DFT results

α-quartz germanium dioxide, (P(Ge)–Al(Ge)) defect complex, charge +1, spin 1/2, about C1 symmetry, nucleus: Ge with 4 O at 1.72 to 1.75 Å, 3.48 Å from the atom with the most spin / PBEsol on HSE06 geometries (remark: HSE06, which gave the structure, may spread the hole too far; the isotropic part lacks core polarization) / isotropic component of the germanium-73 hyperfine tensor 2.74 MHz / anisotropic ⁷³Ge hyperfine coupling constant b (A∥ = a + 2b) -0.07 MHz
carbon in Fd-3m, (O(C)–Ge(C)) defect complex, charge -1, spin 1/2, about C1 symmetry, nucleus: Ge with 1 O at 1.71 Å and 4 C at 1.81 to 2.24 Å, part of the defect, 2.57 Å from the atom with the most spin / DD-PBE0 on HSE06 geometries (remark: the isotropic part lacks core polarization) / isotropic component of the germanium-73 hyperfine tensor 6.00 MHz / anisotropic ⁷³Ge hyperfine coupling constant b (A∥ = a + 2b) 0.41 MHz
germanium-I, Mn(i) center, at the measured lattice, charge +1, spin 2, about C3v symmetry, nucleus: Ge with 4 Ge at 2.45 Å, 4.91 Å from the atom with the most spin / HSE06 (remark: the isotropic part lacks core polarization) / isotropic component of the germanium-73 hyperfine tensor 3.83 MHz / anisotropic ⁷³Ge hyperfine coupling constant b (A∥ = a + 2b) -0.11 MHz
zinc blende Si0.5Ge0.5, Fe(Si) center, an ordered alloy, charge 0, spin 2, about C3v symmetry, nucleus: Ge with 3 Si at 2.39 to 2.40 Å and 1 Fe at 2.47 Å, 2.47 Å from the atom with the most spin / DD-PBE0 on HSE06 geometries (remark: the isotropic part lacks core polarization) / isotropic component of the germanium-73 hyperfine tensor 0.49 MHz / anisotropic ⁷³Ge hyperfine coupling constant b (A∥ = a + 2b) 0.73 MHz